Computed values

Crystal & System & Method & Remark & Result \\
\hline
H/Ru(10-10) with 2.2 H atoms nm⁻² adsorbed on the originally clean surface & 0.92 nm² supercell & r2SCAN+rVV10 & its electronic state is in doubt; r2SCAN+rVV10's magnetism here may be an artefact & avg. Bader partial charge, added H on 2 Ru -0.27 e; d(H-Ru), mean for added H bonded to 2 Ru 1.807 Å \\
pristine rutile SnO2(110) after adsorption of 1.6 HBr/nm² & 1.29 nm² supercell & r2SCAN+rVV10 & sensitive to the slab's thickness & avg. Bader partial charge, added H on 1 O 0.62 e; d(H-O), mean for added H bonded to 1 O 0.973 Å \\
hydroxylated m-ZrO2(001) (7.5 bridging OH/nm²) after adsorption of 1.9 HCl/nm² & 1.07 nm² supercell & r2SCAN+rVV10 & - & avg. Bader partial charge, added H on 1 O 0.62 e; d(H-O), mean for added H bonded to 1 O 0.967 Å \\
H-terminated Ge(110) (one H per top Ge atom) with 4.4 HCl per nm² adsorbed & 1.36 nm² supercell & r2SCAN+rVV10 & a rebuilt layer, which a real surface needn't reach & avg. Bader partial charge, added Cl on 1 Ge -0.57 e; d(Cl-Ge), mean for added Cl bonded to 1 Ge 2.176 Å \\
initially bare monoclinic WO3(001), after adsorbing 3.7 HF per nm² & 1.08 nm² cell & r2SCAN+rVV10 & - & avg. Bader partial charge, added F on 1 W -0.65 e; d(F-W), mean for added F bonded to 1 W 1.888 Å \\
a rearranged form of bare β-Si3N4(0001), after adsorbing 5.3 Cl per nm² & 1.50 nm² cell & r2SCAN+rVV10 & a rebuilt layer, which a real surface needn't reach & avg. Bader partial charge, added Cl on 1 Si -0.78 e; d(Cl-Si), mean for added Cl bonded to 1 Si 2.037 Å \\
initially bare Al(100), after adsorbing 9.4 Br per nm² & 1.27 nm² cell & r2SCAN+rVV10 & a rebuilt layer, which a real surface needn't reach & avg. Bader partial charge, added Br on 1 Al -0.78 e; d(Br-Al), mean for added Br bonded to 1 Al 2.256 Å \\
Cl/Au(100) with 17.8 Cl atoms nm⁻² adsorbed on the originally clean surface & 1.34 nm² supercell & r2SCAN+rVV10 & a lower structure may exist; a rebuilt layer, which a real surface needn't reach & average Bader effective charge of introduced Cl bonded to 2 Au, at least one at a height exceeding 0.6 Å above that Cl -0.37 e; average distance between added Cl and its bonded Au neighbors (2 in all, at least one more than 0.6 Å above it) 2.425 Å \\
initially bare 4H-SiC(11-20) after adsorption of 3.7 S per nm² & 1.07 nm² supercell & r2SCAN+rVV10 & - & ⟨q_Bader⟩ of added S with 1 C and 2 Si neighbours -0.51 e; mean S-Si bond length for added S bonded to 1 C and 2 Si 2.505 Å; mean S–C distance for added S bonded to 1 C and 2 Si 1.859 Å \\
initially bare Nb(110), after adsorbing 19.6 O per nm² & 0.92 nm² cell & r2SCAN+rVV10 & a rebuilt layer, which a real surface needn't reach & average Bader effective charge of introduced O bonded to 5 Nb, at least one at a height exceeding 0.6 Å above that O -1.33 e; average distance between added O and its bonded Nb neighbors (5 in all, at least one more than 0.6 Å above it) 2.146 Å \\
diamond(100)-(2×1), with one H on each dimer atom, after replacing 4.0 H per nm² by Cl & 1.01 nm² supercell & r2SCAN+rVV10 & - & avg. Bader partial charge, added Cl on 1 C -0.31 e; d(Cl-C), mean for added Cl bonded to 1 C 1.812 Å \\
O/Ag(100) with 9.0 O atoms nm⁻² adsorbed on the originally clean surface & 1.33 nm² supercell & r2SCAN+rVV10 & a rebuilt layer, which a real surface needn't reach & average Bader effective charge of introduced O bonded to 5 Ag, at least one at a height exceeding 0.6 Å above that O -1.01 e; average distance between added O and its bonded Ag neighbors (5 in all, at least one more than 0.6 Å above it) 2.258 Å \\
clean TiO2-terminated tetragonal SrTiO3(001) surface after substitution of 5.0 O nm⁻² by 2 Cl each & 1.21 nm² supercell & r2SCAN+rVV10 & a rebuilt layer, which a real surface needn't reach & ⟨q_Bader⟩ of added Cl with 2 Sr and 1 Ti neighbours -0.72 e; mean Cl-Ti bond length for added Cl bonded to 2 Sr and 1 Ti 2.439 Å; mean Cl–Sr distance for added Cl bonded to 2 Sr and 1 Ti 2.950 Å \\
H/Rh(111) with 24.1 H atoms nm⁻² adsorbed on the originally clean surface & 0.75 nm² supercell & r2SCAN+rVV10 & a rebuilt layer, which a real surface needn't reach; r2SCAN+rVV10's magnetism here may be an artefact & avg. Bader partial charge, added H on 3 Rh -0.14 e; d(H-Rh), mean for added H bonded to 3 Rh 1.820 Å \\
initially bare bixbyite Y2O3(111), after adsorbing 3.1 HBr per nm² & 1.94 nm² cell & r2SCAN+rVV10 & a rebuilt layer, which a real surface needn't reach & avg. Bader partial charge, added H on 1 O 0.58 e; d(H-O), mean for added H bonded to 1 O 0.963 Å \\
InP(110) slab, initially bare, with Cl surface coverage of 2.7 atoms per square nanometre & 1.47 nm² supercell & r2SCAN+rVV10 & a rebuilt layer, which a real surface needn't reach & avg. Bader partial charge, added Cl on 2 In -0.63 e; d(Cl-In), mean for added Cl bonded to 2 In 2.560 Å \\
AlN(0001) after 4.0 HCl per nm² adsorb on a surface having three Al–NH2 and one Al–NH3 per four top-layer Al atoms & 1.00 nm² supercell & r2SCAN+rVV10 & the polar slab has an unscreened field & mean Bader charge (added Cl held by hydrogen bonds alone) -0.78 e \\
α-quartz SiO2(0001) surface bearing 9.7 F/nm², after uptake of 5.6 HF/nm² & 1.44 nm² supercell & r2SCAN+rVV10 & a rebuilt layer, which a real surface needn't reach & avg. Bader partial charge, added F on 1 Si -0.86 e; d(F-Si), mean for added F bonded to 1 Si 1.570 Å \\